Simulation summary

| Crystal | Space group | Theory | Atomic volume [A^3/atom] |
|---|---|---|---|
| Zr2VGaN | Cmc21 | optPBE-vdW | 15.6 |